[DFT-HSE06] yttrium zirconium gold germanide YZrAu₂Ge₂ (space group P3m1, #156) (remark: doubtful: it includes the strain energy of another functional's geometry): formation energy from the elements = -0.70 eV per atom
[DFT-r2SCAN] Pt₂SeS (space group Fmmm, #69): formation energy from the elements = -0.44 eV per atom
[DFT-r2SCAN] CuHg₂BS₄ (space group I4̄, #82): formation energy from the elements = -0.31 eV per atom
[WC] Mo-V-W compound MoVW₂ (space group F4̄3m, #216): formation energy from the elements = -0.10 eV per atom
[DFT-r2SCAN] In-Ga compound InGa₂ (space group I4/mmm, #139): formation energy from the elements = 0.12 eV per atom
[optB88-vdW] zirconium vanadium tungsten silicide ZrVWSi₆ (space group Fmm2, #42) (remark: doubtful: it includes the strain energy of another functional's geometry): formation energy from the elements = -0.16 eV per atom
[DFT (LDA)] CdB2GeO6 (space group R-3) (remark: doubtful: it includes the strain energy of another functional's geometry): formation energy from the elements = -2.30 eV per atom
[DFT-PBEsol] SnGeHgO₂Cl₂ (space group Cm, #8): formation energy from the elements = -0.92 eV per atom
[MS0] sodium aluminum fluoride Na₂AlF₅ (space group P4/mmm, #123): formation energy from the elements = -3.16 eV per atom
[SevenNet-0 (machine-learned potential)] Bi₂S₂Te (space group I4/mmm, #139): formation energy from the elements = -0.17 eV per atom
[r2SCAN+D3(BJ)] Sn₃S₂Se₄ (space group P3m1, #156): formation energy from the elements = -0.48 eV per atom
[r2SCAN+D3(BJ)] indium gallium selenide In₂GaSe₃ (space group C2/m, #12): formation energy from the elements = -0.64 eV per atom
[DFT-PBEsol] Mg₂Hg₂SeTe₃ (space group P4̄m2, #115): formation energy from the elements = -0.49 eV per atom
[PET-OMat-S (machine-learned potential)] Ga7P3As2Sb2 (space group R3m): formation energy from the elements = -0.26 eV per atom
[DFT-HSE06] CGe₂Si₅ (space group P3m1, #156): formation energy from the elements = 0.33 eV per atom
[DFT (LDA)] cadmium tin sulfide CdSnS₂ (space group P6₃mc, #186): formation energy from the elements = -0.51 eV per atom